DFT results

CuRhO2 in P63/mmc (temperature: 300, grain: 1000) was studied in Boltzmann equation in PET-MAD, on a structure that the potential relaxed and DFT didn't, where its average lattice thermal conductivity at 300 K for a grain size of 1000 nm (BTE, machine-learning potential) equals 47.95 W/(m K).

cubic LaPo in Fm-3m, no. 225 was studied in DFT (r2SCAN), where its color coordinate difference a* − b* equals 22.

monoclinic Te2Se in C2, no. 5 was studied in r2SCAN+rVV10, where its bulk modulus B equals 23 GPa.

Within DFT (r2SCAN), Ca2Mn3O8 in R-3m (temperature: 300) (remark: without scattering by spins) is found to have a LTC in the direction of easiest heat flow at 300 K from the phonon Boltzmann equation at the r2SCAN level of 22.75 W/(m K), an isotropic average of the lattice thermal conductivity tensor at 300 K without isotopic disorder (phonon Boltzmann equation, r2SCAN meta-GGA) of 20.67 W/(m K), an aa component of the lattice thermal conductivity tensor at 300 K (BTE with r2SCAN force constants) of 22.75 W/(m K), a lattice thermal conductivity along the b axis at 300 K (BTE, r2SCAN) of 22.75 W/(m K) and a lattice thermal conductivity along [001] at 300 K obtained by solving the BTE with r2SCAN force constants of 15.98 W/(m K).

trigonal Li2Ti3Pd2AuInAl2 in P3m1, no. 156 was studied in B3LYP, where its theoretical E_g^dir equals 1.58 eV, its bandgap calculated with spin–orbit coupling (SOC) equals 1.32 eV, its density equals 6.76 g/cc and its ΔE vs. competing phases equals 33 meV/atom.

orthorhombic Ga2GeTe in Pmn21, no. 31 was studied in hybrid DFT (HSE06), where its theoretical E_g^dir equals 0.52 eV.

Within DFT (r2SCAN), tetragonal perovskite TiSnO3 is found to have a static dielectric constant κ of 57.7.

Within DFT (r2SCAN), Zn4GeAs2S3 in I-4m2 is found to have a shear elastic modulus of 39 GPa and a Young's modulus of 99 GPa.